Computed values

cubic Laves phase CaAl2 was studied in anisotropic Eliashberg theory in PBEsol, where its superconducting temperature by anisotropic Eliashberg theory equals 0.0 K.
Within r²SCAN, TlBiF4 [P4/mmm, no. 123] is found to have a formation energy of -2.36 eV per atom.
Pt2Au3Al10 [Immm, no. 71] was studied in r²SCAN, where its net magnetic moment equals 0.00 μB per atom.
CsHTe·H2O [P1, no. 1] was studied in DD-r²SCANH with spin-orbit coupling, where its excess of the least direct gap over the band gap by DD-r2SCANH equals 0.02 eV.
ZnP2S3 [P-1, no. 2] was studied in r²SCAN+rVV10, where its calculated Kane energy of the transition across the least direct gap equals 2.65 eV.
Within a calculation of effective masses (r²SCAN on HSE06's structure, without spin-orbit coupling), LaGeSbO6 [P312, no. 149] is found to have a hole mass in the lightest direction of 3.49 mₑ, a hole mass in the heaviest direction of 3.50 mₑ, a holes' distance to the next band at their edge of 0.18 eV, an electrons' least distance to the next band, among the states near their edge of 0.89 eV and a holes' least distance to the next band, among the states near their edge of 0.04 eV.
Within r²SCAN, MgGeSb2I4 [P3m1, no. 156] is found to have a mean electron effective mass of 0.40 electron masses.
Within r²SCAN+rVV10, BiSbF6 [R3] is found to have a highest vibration at Γ, without the longitudinal shift of 564 cm⁻¹, a strongest Raman line between 120 and 400 cm⁻¹ of 133 cm⁻¹, a scattering efficiency of the strongest Raman line between 120 and 400 cm⁻¹ of 95.0 10⁻⁹ per cm and steradian, a scattering efficiency of all the Raman lines between 120 and 400 cm⁻¹, longitudinal ones aside of 185.9 10⁻⁹ per cm and steradian and a share of the strongest Raman line between 120 and 400 cm⁻¹ in the spectrum's area of 24 %.
SrHg2Ga2 [I4/mmm, no. 139] was studied in GGA-PBEsol, where its formation energy equals -0.38 eV per atom.
Within r²SCAN+rVV10 with independent particles and HSE06's gap, at long wavelengths, TeBr2Cl2 [I-42m, no. 121] is found to have a long-wave birefringence by independent particles of 0.121 and a long-wave refractive index by independent particles of 2.21.
Within r²SCAN, Hf4In5Al [P4/m] is found to have a width of the hyperbolic range of photon energy of 0.00 eV, a chroma C* of 2, a lightness L* of 76, a redness a* of 1, a yellowness b* of -1 and a least plasma energy over polarisations of 3.09 eV.
CdInTe2 [I-42m, no. 121] was studied in r²SCAN+rVV10, where its volume equals 33.4 Å³ per atom.